First-principles data

Compound; System; Theory; Remark; ¹⁷O QCC (C_Q) [MHz]
low-density amorphous structure of InGaZnO4 at 5.24 grams per cubic centimetre; O atom (bonded to 2 In, 1 Ga and 1 Zn at 1.93 to 2.27 Å), melt-quench model no. 2, without defects; HSE06 on r2SCAN geometries; "such values missed their lab check; a learned potential made the glass"; 2.87